{"formula": "TaVMoRu intermetallic", "sg": "P4mm", "xc": "PBEsol+DMFT", "maximum long-time d-shell magnetic moment in the paramagnetic phase [μ_B]": 0.120, "maximum short-time (τ = 0) d-shell moment [μ_B]": 1.831, "QP mass enhancement": 1.143}
{"formula": "Ni3Pd", "sg": "Fmmm", "xc": "PBEsol+DMFT", "maximum long-time d-shell magnetic moment in the paramagnetic phase [μ_B]": 0.474, "maximum short-time (τ = 0) d-shell moment [μ_B]": 1.046, "QP mass enhancement": 2.703}